reaction Mo((CH3)3CN)2Cl2* → Mo((CH3)3CN)Cl2* + (CH3)3CN* on Mo(110) precovered with 11.4 O per nm², 1.75 nm² cell; harmonic transition-state theory on optB88-vdW//rev-vdW-DF2 (remark: the same calculation in rev-vdW-DF2 missed its lab check on clean surfaces' barriers; the layer has a lower arrangement that the search missed; the layer rearranges into a higher form than its reference, and a lower one may exist; may be too fast, as any rise to the separated fragments isn't counted); log₁₀ of the reaction probability per gas-surface collision at 300 °C, without blocking by the layer -0.1
the reaction Ru(dmbd)(CO)3* → Ru(CO)3* + dmbd* on Ru(10-15) precovered with 11.8 H per nm², 1.69 nm² cell, dmbd: 2,3-dimethylbutadiene; harmonic transition-state theory on rev-vdW-DF2 (remark: this method missed its lab check on clean surfaces' barriers; DFT didn't follow the whole path; may be too fast, as any rise to the separated fragments isn't counted); log₁₀ of the reaction probability per gas-surface collision at 300 °C, without blocking by the layer 0.0